First-principles data

bare MgO(100), Zr atom (bonded to 4 N, and to O of the surface) of intact adsorbed Zr(NMe2)4, coverage 0.71 per nm² | r²SCAN ΔSCF on r²SCAN+rVV10 geometries (remark: not checked against measurements; less sure for a transition metal in a compound) | CLS of Zr 3d5/2 relative to Zr coordinated to 4 N in Zr(NMe2)4 vapour -0.12 eV | initial-state part of the Zr 3d5/2 shift (relative to Zr bonded to 4 N in gaseous Zr(NMe2)4) 0.73 eV | final-state (screening) part of the Zr 3d5/2 shift (relative to Zr bonded to 4 N in gaseous Zr(NMe2)4) -0.85 eV
Pt in place of one Ti atom 5.1 Å below the Si/Ti-terminated Ti5Si3(0001) surface | RPBE on rescaled rev-vdW-DF2 geometries (remark: the same calculation in rev-vdW-DF2 missed its lab check on pure metals) | Pt-for-Ti substitution energy vs. solid platinum and titanium 0.33 eV
Si0.5Ge0.5(100)-(2×1), with one H on each dimer atom, then modified (added HCl: 0.8 per nm²), recoil ejection of SiCl from the surface, kick along the outward normal to the group SiCl as a whole, which has 1 Si-Si and 2 Si-Ge bonds to the surface and whose Si lies 1.93 Å below the highest atom, 1.22 nm² cell at 0 K, one trajectory after a recoil of 8.763 eV | r²SCAN molecular dynamics | local moment μ(SiCl) (within atomic spheres, t = 118.64 fs) 0.21 μB | local moment μ(SiCl) (within atomic spheres, t = 147.24 fs) 0.28 μB | local moment μ(SiCl) (within atomic spheres, t = 182.44 fs) 0.27 μB
ZnS (space group P63mc), wurtzite structure, in tension along [2-1-10], other stresses relaxed | DFT (r2SCAN) (remark: on a coarse k-mesh that may miss the band edges) | band gap at the r2SCAN maximum stress 2.17 eV
phosphorus atom adsorbed on the Al termination of NiAl(100), 1.5 P/nm², most stable site | rev-vdW-DF2 (remark: this method missed its lab check on pure metals; the clean slab may be magnetic) | binding energy of P to the surface with respect to gaseous PH3 minus 3/2 H2 (negative when exothermic) -1.98 eV
reaction SiH3N(CH3)2* → N(CH3)2* + SiH3* on Si-terminated CoSi2(111) precovered with 3.4 acac per nm², 1.49 nm² cell, acac: acetylacetonate | RPBE//rev-vdW-DF2 (remark: the layer has a lower arrangement that the search missed; the surface itself rearranges; counts from the reactant's rearranged layer; the top may be too high, as its layer is in a higher form than the reactant's) | TS energy vs. gas-phase reactant 3.83 eV
α-cristobalite SiO2(101) with a single-silanol surface concentration of 4.9 × 10¹⁴ cm⁻², reaction O-H* + Nb(NtBu)(NEt2)3 → O-Nb(NtBu)(NEt2)2* + HNEt2 (first ligand exchange), 1.63 nm² surface cell | r²SCAN+rVV10 | highest occupied level of the slab relative to the vacuum level before the reaction -8.31 eV | slab LUMO energy relative to vacuum before the reaction step -1.60 eV | E_HOMO (slab, vs. vacuum, after reaction, any gas product removed) -5.22 eV | slab ε_LUMO referenced to the vacuum level (after the step, any evolved gas removed) -1.37 eV
amorphous InGaZnO4, O atom (bonded to 1 In, 1 Ga and 2 Zn; 2.92 Å from the defect) at an O vacancy holding one H (charge -1; as H on metal; the missing O was bonded to 1 In, 2 Ga and 1 Zn; nearest metals Ga at 1.5 Å, Zn at 1.7 Å, In at 2.4 Å, Ga at 2.5 Å and Ga at 2.9 Å) | HSE06 on r²SCAN geometries (remark: such values missed their lab check; a learned potential made the glass; it may ionize in a larger cell; metals trap two of the electrons, and in HSE06 such forms are almost never as stable as charge +1; the sign means little, as η is near 1) | nuclear quadrupole coupling constant C_Q of ¹⁷O -2.29 MHz
niobium arsenide (space group I41md), free-standing (001) slab, 2.95 nm thick,, 20-atomic-layer asymmetric slab, ordered H adsorption on the Nb-terminated top side at 8.3 × 10¹⁴ atoms/cm², 300 K, conduction along the high-conductance in-plane <100> axis | PBEsol + non-self-consistent spin-orbit coupling on rescaled r²SCAN geometries (remark: not checked against measurements; functionals differ widely on its moments) | Sharvin conductance per unit width 9.22 G₀/nm | Sharvin conductance per unit cross section GSh/A 0.245 ×10¹⁵ S/m² | specific ballistic conductance (G/A) divided by its bulk value 5.27 | relative conductivity σ/σ_bulk (constant-τ approximation, same τ for both) 4.44
a-SiCN:H with 21 at.% H (modeled as Si46N32C26H28), reaction Si-C + HCl → Si-Cl + H-C of one molecule with one Si-C bond, single site chosen for low TS energy, bond length: 1.94 Å, attacked Si coordination: 2 N + 2 C, leaving C coordination: 4 Si, angles to the bond at that C: 85°, 91°, 134° | r²SCAN+rVV10 (remark: not checked against measurements; the glass is a bond-switching model; this glass's gap and easiest reactions may be those of defects) | pre-reactive complex energy relative to the separated reactants (free molecule and empty glass) -0.58 eV
parallel heterobilayer of CdCl2 on GaSe with AbbA CaB stacking, stacking listed bottom to top, anions in uppercase, layers strained to a common in-plane lattice constant | optB86b-vdW (remark: not checked against measurements) | valence band edge Ev relative to the vacuum above the top surface -5.892 eV | CB edge position vs. top vacuum level -4.250 eV
Co diffusion along the coincidence-site-lattice interface between Rh(111) and β-Si3N4(0001), 25:3 supercell match, relative rotation 30°, with the strain (2% and 2%) applied to Si3N4 | DFT (r2SCAN) (remark: this method missed its lab check; an idealized interface) | Co_Rh–V_Rh pair migration barrier along [-101] 1.80 eV | Co_Rh–V_Rh pair migration barrier along [1-21] 1.80 eV | activation energy for migration of the Co interstitial or interstitialcy along [-101] 1.83 eV | activation energy for migration of the Co interstitial or interstitialcy along [1-21] 1.83 eV
amorphous In-Ga-Zn oxide (In:Ga:Zn = 1:1:4), Zn atom (bonded to 5 O; to 4 O without the defect; 2.49 Å from the defect) at interstitial H (charge -1; as a hydroxyl; nearest metals Zn at 2.3 Å, Zn at 2.5 Å, Zn at 2.5 Å, Zn at 2.6 Å and Ga at 2.9 Å) | DFT (r2SCAN) (remark: such values missed their lab check; a learned potential made the glass; it may ionize in a larger cell; metals trap two of the electrons, and in HSE06 such forms are almost never as stable as charge +1; includes a lasting rearrangement of the glass) | zinc-67 quadrupolar coupling C_Q 17.7 MHz | η (EFG) 0.86
oxygen-deficient ferroelectric o-phase ZrO2 (Pca2_1), uncompensated, O-site vacancy fraction 1.56%, lattice-matched to the (111) plane of the polar phase at -2% biaxial strain, in its own lowest-energy orientation, Zr32O63 supercell | r²SCAN+rVV10 | CN_eff(Zr) 6.7 | average bond length of Zr 2.131 Å | CN_eff(O) 3.4 | average bond length of O 2.130 Å
(41-53) twin GB in TaN (WC prototype) | DFT (r2SCAN) (remark: a lower structure may exist) | min. N-N interatomic distance, d_min 2.58 Å | minimum N-Ta internuclear distance 1.96 Å | min. Ta-Ta interatomic distance, d_min 2.74 Å
a single Bi adatom at a B step (with a triangular microfacet) of Ag(111) | transition-state theory on PBEsol with r²SCAN+rVV10's prefactor (remark: the same calculation in r2SCAN+rVV10 missed its lab check on barriers; only a scale, as the barrier is under 3 kT) | adatom jump rate per path on the terrace at 25 °C 2.4e+11 s⁻¹ | adatom jump rate per path on the terrace at 100 °C 3.4e+11 s⁻¹ | adatom jump rate per path on the terrace at 250 °C 4.9e+11 s⁻¹ | adatom jump rate per path on the terrace at 400 °C 5.9e+11 s⁻¹
polar orthorhombic hafnia (space group Pca21), titanium-silicon pair (Ti_Hf–Si_Hf), charge +1, spin 1/2, about C1 symmetry, nucleus: Si with 6 O at 1.77 to 1.86 Å, part of the defect, 1.83 Å from the atom with the most spin | DD-PBE0 on HSE06 geometries (remark: a lower, rearranged state exists; the electron may be partly the host's own) | net spin within the atom's Voronoi cell -0.012 electrons
gallium(III) phosphide (space group F-43m), In substituting for Ga at the Ga-core 60° perfect dislocation, Burgers vector 1/2⟨110⟩, line along ⟨110⟩, glide plane (111), core structure: glide set, with a 5/7 ring and a single period, one defect per 15.4 Å of line | DFT (r2SCAN) (remark: this method missed its lab check in Si) | segregation energy to the dislocation with EF at VBM + 0.22 eV, sign chosen so that positive means attraction 0.42 eV | segregation energy to the dislocation with EF at VBM + 1.11 eV, sign chosen so that positive means attraction 0.42 eV
slab of Pca2_1 ZrO2(001) in contact on both sides with the Si face of short-circuited WSi2(001) electrodes, 8 cation planes thick, tetragonal WSi2 strained to fit the film, abrupt single-domain model, polarization counted from cubic fluorite, polarized from bottom to top, with one O moved from the film's outermost layer into the electrode at the bottom interface, one per 53 Å², neutral cell, planes counted from the interface that the polarization points away from | r²SCAN+rVV10 (remark: not checked against measurements) | g(EF) for cation layer 7 0.0067 per eV per cation | g(EF) for cation layer 8 0.079 per eV per cation
Sr_i in amorphous HfO2, q = +2, mean over supercells | DD-PBE0 on r²SCAN geometries (remark: not checked against measurements; a learned potential made the glass; a lower path may be missing; a saddle is unconfirmed; the glass settles at the lowest site, which raises the barrier) | Em (10 Å, from lowest-energy site) 6.26 eV
amorphous ternary oxide containing indium and gallium in a mole ratio of 3 to 1, O atom (of a hydroxyl; neighbours In at 2.18 Å (which has 6 O), In at 2.20 Å (5 O), In at 2.33 Å (6 O); H at 0.971 Å; 0.97 Å from the defect) at interstitial H (charge +1; as a hydroxyl; nearest metals In at 2.7 Å, In at 2.7 Å, In at 2.8 Å, Ga at 3.1 Å and In at 3.5 Å), broadening = 1 eV, energy calibrated to expt. ZnO peak | r²SCAN with half a core hole (remark: not checked against measurements; a learned potential made the glass) | peak absorption cross section at the oxygen K edge (1st peak out of 4) 1.13 Mb | O K-edge XAS intensity at the top of peak 2 of 4 (as a cross section) 0.89 Mb | oxygen K-edge X-ray absorption cross section at peak 3 of 4 0.89 Mb | O K-edge absorption cross section at the 4th of 4 peaks 0.48 Mb
the reaction Ir(C2H4)2(Cp)* → Ir(C2H4)2* + (Cp)* on Ir(211) precovered with 7.7 CO per nm², 1.82 nm² cell | harmonic transition-state theory on RPBE//rev-vdW-DF2 (remark: the barrier may be too high, as the path starts above the reactants' lowest state; DFT didn't follow the whole path; may be too fast, as any rise to the separated fragments isn't counted; the reactant is unbound in this method, so this means little) | decadic logarithm of the forward rate coefficient in s⁻¹ at 200 °C -26.5 | decadic logarithm of the forward rate coefficient in s⁻¹ at 300 °C -19.7 | decadic logarithm of the forward rate coefficient in s⁻¹ at 400 °C -14.9
pristine (0001) facet of Ti, ordered monolayer of the carboxylic acid C11H5F17O2 (R-COOH → RCOO* + ½ H2, R = 1H,1H,2H,2H-perfluorodecyl), grafting density 2.25 molecules/nm², 1 per simulation cell | r²SCAN+rVV10 on rev-vdW-DF2 geometries (remark: not checked against measurements; r2SCAN+rVV10's magnetism here may be an artefact; a carboxylate has bent over, and binds through its carbon too; without spin, though the layer may be magnetic) | reaction energy per molecule relative to the uncoated surface and gas-phase molecules (negative = favorable) -6.31 eV
reaction Ni(CH2CHCH2)(Cp)* → Ni(CH2CHCH2)* + (Cp)* on Ni/Si-terminated NiSi(111) precovered with 5.2 Cl per nm², 1.16 nm² surface supercell | r²SCAN+rVV10//rev-vdW-DF2 (remark: the same calculation in rev-vdW-DF2 missed its lab check on clean surfaces' barriers; the saddle has no imaginary mode on a rigid slab; the layer rearranges into a higher form than its reference, and a lower one may exist; the search may have missed a lower arrangement of the layer; the clean surface was searched harder than the layer; DFT didn't follow the whole path; it binds differently on the clean surface; the clean surface's value is doubtful) | ETS(covered) − ETS(clean), both relative to the gas phase 1.58 eV